Computed values

[r²SCAN] MgBeCd4Se2Te4 (space group C2), -1% uniaxial strain along [010]: lowest optical phonon at the zone centre (negative if imaginary) = 35.31 cm⁻¹, mean electronic relative permittivity = 6.751, long-wavelength refractive index (mean over directions) = 2.598
[GGA-PBEsol] Ti2NAs (space group P63/mmc): lowest optical phonon at the zone centre (negative if imaginary) = 128.8 cm⁻¹, resistivity from phonons at 300 K (in the basal plane) = 24.43 μΩ cm, resistivity from phonons at 300 K (along c) = 23.30 μΩ cm, electron-phonon coupling constant λ = 0.256, electrons' mean free path at 300 K = 9.610 nm